At the r²SCAN level, Ca2AuAs (Fm-3m) (+3% biaxial strain in the (110) plane) shows a ΔE vs. the undeformed cell of 12.83 meV per atom and a mean in-plane stress σ_∥ (positive = tensile) of 2.675 GPa.

According to GGA-PBEsol, Ni2GeSi (Pmn21) (+3% biaxial strain in the (001) plane) (remark: doubtful) has a ΔE vs. the undeformed cell of 17.14 meV per atom.

At the PET-OMat-S (machine-learned potential) level, GaInMgO4 (R3m, no. 160) (-3% biaxial strain in the (0001) plane) shows a ΔE vs. the undeformed cell of 18.56 meV per atom and a mean in-plane stress σ_∥ (positive = tensile) of -8.536 GPa.

At the PET-MAD-S 1.6 (machine-learned potential) level, In3PSb2 (I-4m2, no. 119) (+0.5% biaxial strain in the (001) plane) shows a ΔE vs. the undeformed cell of 0.316 meV per atom and a mean in-plane stress σ_∥ (positive = tensile) of 0.319 GPa.

At the MACE-MPA-0+D3(BJ) (machine-learned potential) level, NbO6ScSr2 (I4/m, no. 87) (+1.5% uniaxial strain along [100]) shows a ΔE vs. the undeformed cell of 1.819 meV per atom and a uniaxial tensile stress (negative in compression) of 2.909 GPa.

According to MACE-MPA-0+D3(BJ) (machine-learned potential), a free-standing 2D crystal of SSeW (-1% biaxial strain in its plane) has a ΔE vs. the undeformed cell of 2.750 meV per atom and an avg. in-plane σ_2D (tension > 0) of -1.515 N/m.

According to GGA-PBEsol, Na2TaNbO6 (Fm-3m) (+2% uniaxial strain along [110]) has a ΔE vs. the undeformed cell of 3.462 meV per atom and a uniaxial tensile stress (negative in compression) of 4.731 GPa.

At the r²SCAN level, Ag5HgO6Sb (P-31c, no. 163) (-3.6% biaxial strain in the (11-20) plane) shows a ΔE vs. the undeformed cell of 16.74 meV per atom and a mean in-plane stress σ_∥ (positive = tensile) of -4.796 GPa.

According to GFN1-xTB (tight binding), ordered Ge0.9375Si0.0625 (P3m1, no. 156) (+2.4% biaxial strain in the (0001) plane) has a ΔE vs. the undeformed cell of 11.55 meV per atom and a mean in-plane stress σ_∥ (positive = tensile) of 3.026 GPa.

According to SevenNet-0 (machine-learned potential), Al6CoPt3 (P3m1, no. 156) (+2.4% biaxial strain in the (0001) plane) has a ΔE vs. the undeformed cell of 10.67 meV per atom and a mean in-plane stress σ_∥ (positive = tensile) of 4.447 GPa.

According to PET-MAD-S 1.6 (machine-learned potential), ordered Hf0.5Zr0.5O2 (P-4m2, no. 115) (+1.2% biaxial strain in the (100) plane) has a ΔE vs. the undeformed cell of 2.975 meV per atom and a mean in-plane stress σ_∥ (positive = tensile) of 3.419 GPa.

At the PBE+D3(BJ) level, S6TaTe2W3 (P3m1, no. 156) (+1.5% uniaxial strain along [1-100]) shows a ΔE vs. the undeformed cell of 1.704 meV per atom and a uniaxial tensile stress (negative in compression) of 1.717 GPa.

According to GGA-PBEsol, AgAu2Sn (Amm2, no. 38) (+4.5% uniaxial strain along [001]) (remark: doubtful) has a ΔE vs. the undeformed cell of 2.518 meV per atom.

According to PET-OMAD-S (machine-learned potential), TiNiSi2 (P4/mmm) (+0.75% biaxial strain in the (110) plane) has a ΔE vs. the undeformed cell of 1.328 meV per atom and a mean in-plane stress σ_∥ (positive = tensile) of 2.276 GPa.

According to GGA-PBE, CdIn2Mg2O8Si (Cm, no. 8) (+1.6% biaxial strain in the (001) plane, other dimensions held) has a ΔE vs. the undeformed cell of 5.559 meV per atom and a mean in-plane stress σ_∥ (positive = tensile) of 4.683 GPa.

According to PET-MAD-S 1.6 (machine-learned potential), BiLi2NbO6 (R-3, no. 148) (-1% biaxial strain in the (0001) plane) has a ΔE vs. the undeformed cell of 1.645 meV per atom and a mean in-plane stress σ_∥ (positive = tensile) of -2.372 GPa.

According to PET-OMat-S (machine-learned potential), α-Si3N4 (P31c) (-1% biaxial strain in the (0001) plane) has a ΔE vs. the undeformed cell of 3.167 meV per atom and a mean in-plane stress σ_∥ (positive = tensile) of -4.771 GPa.

According to PET-OMat-S (machine-learned potential), Al13Os4 (C2/m) (-1.5% uniaxial strain along [100]) has a ΔE vs. the undeformed cell of 2.237 meV per atom and a uniaxial tensile stress (negative in compression) of -3.116 GPa.

At the GGA-PBE level, ordered Cd0.5Zn0.5O (Cm, no. 8) (-1.5% biaxial strain in the (001) plane) shows a ΔE vs. the undeformed cell of 2.573 meV per atom and a mean in-plane stress σ_∥ (positive = tensile) of -1.821 GPa.

According to PET-MAD-S 1.6 (machine-learned potential), Ga2GeMgN4 (Pmm2, no. 25) (-1% biaxial strain in the (001) plane) has a ΔE vs. the undeformed cell of 1.711 meV per atom and a mean in-plane stress σ_∥ (positive = tensile) of -2.397 GPa.

According to PET-OMat-S (machine-learned potential), BiCuNi3Sn2 (Cm, no. 8) (-2% uniaxial strain along [001]) has a ΔE vs. the undeformed cell of 1.494 meV per atom and a uniaxial tensile stress (negative in compression) of -1.425 GPa.

According to MEAM (force field), AgZr2 (I4/mmm, no. 139) (+2% uniaxial strain along [100]) has a ΔE vs. the undeformed cell of 1.098 meV per atom and a uniaxial tensile stress (negative in compression) of 0.718 GPa.

According to SevenNet-0 (machine-learned potential), Ni2PdPt (C2/m, no. 12) (-3% biaxial strain in the (001) plane, other dimensions held) has a ΔE vs. the undeformed cell of 39.53 meV per atom and a mean in-plane stress σ_∥ (positive = tensile) of -17.09 GPa.

According to r²SCAN, a sheet of MoO3 (+2% biaxial strain in its plane) has a ΔE vs. the undeformed cell of 5.825 meV per atom and an avg. in-plane σ_2D (tension > 0) of 2.773 N/m.